Simulation summary

1. Ru(EtCp)2 adsorbed on Ru(10-15) precovered with 5.9 CO per nm², supercell area of 1.69 nm²: optB88-vdW//rev-vdW-DF2 (remark: the same calculation in rev-vdW-DF2 missed its lab check on clean surfaces; an adsorbate's ring lies on the surface, and has nearly left its metal) energy of adsorption (negative = exothermic) -2.97 eV, change in adsorbate binding energy from the clean surface (positive = weakened, negative = strengthened) -0.12 eV